Within DFT-PBEsol, cubic Zn2Nb (Fd-3m) is found to have an E_form of -0.19 eV atom⁻¹.

Within SevenNet-0 (machine-learned potential), tetragonal TiHfSiGeO8 (I-4m2) is found to have a polycrystalline shear modulus in the Voigt-Reuss-Hill approximation of 77.84 GPa, a Hill-averaged Young's modulus of 207.6 GPa, an elastic stiffness c11 of 341.8 GPa, an elastic stiffness c12 of 92.73 GPa, an elastic stiffness c13 of 146.2 GPa and an elastic stiffness c33 of 446.9 GPa.

Within DFT-r2SCAN, hexagonal MgFBr (P63/mmc) is found to have an a of 4.620 Å, a lattice parameter c of 7.446 Å, a density ρ of 2.973 g/cc, an average nearest-neighbour interatomic distance of 2.130 Å, a minimum distance from Mg to its nearest neighbors of 1.861 Å and a largest Mg–ligand distance in the first coordination shell of 1.861 Å.

monoclinic ordered In0.625Al0.375N (C2/m) (ε_biax = +1% in the (010) plane) was studied in DFT-PBEsol, where its mh* (harmonic average over directions) equals 0.685 mₑ, its strain energy equals 2.807 meV per atom and its mean biaxial stress (tension positive) equals 4.191 GPa.